a-InGaZnO₄ at a low density of 5.24 g/cm³, Ga atom (bonded to 4 O; 3.97 Å from the defect) at an O vacancy (charge 0; the missing O was bonded to 1 Ga and 2 Zn; nearest metals Ga at 1.4 Å, Zn at 1.6 Å, Zn at 2.4 Å, Zn at 3.2 Å and In at 3.5 Å) by HSE06 on r²SCAN geometries (remark: such values missed their lab check; a learned potential made the glass) -> nuclear quadrupole coupling constant C_Q of ⁷¹Ga 25.8 MHz